First-principles data

[DFT (PBEsol)] LaZnAsN in P63mc, (11-20) surface, 8.0 Å film: density of states within about 0.2 eV of the Fermi level = 0.702 states/eV per atom